Computed values

| compound | space group | system | method | calculated bandgap energy [eV] | measured |
|---|---|---|---|---|---|
| Bi5Sb3O14 | P-1 | - | r²SCAN0 | 3.04 | - |
| C₁₄H₁₀ | P2₁ | under 6 GPa pressure | HSEsol | 3.03 | - |
| CsCl-type BaO | Pm3̄m | - | HISS+SOC | 3.75 | BaO (Fm-3m): band gap 4.2 eV (single crystal) |
| TiZrTaSe₆ | P3m1 | - | hybrid DFT (HSE06) | 0.00 | - |
| C6Cl4O2 | P21/c | - | r²SCAN+D3(BJ) | 1.54 | - |
| Au₉InSn₂ | P4/mmm | - | DFT-LDA | 0.00 | - |
| Ti₃W₃Al₂C₄ | P3m1 | under uniaxial strain of -0.8% in the [0001] direction | WC | 0.00 | - |
| MgAl2GeO6 | P-3m1 | on the lattice of MgAl2SnO6 | HSE06+D3(BJ) | 0.50 | - |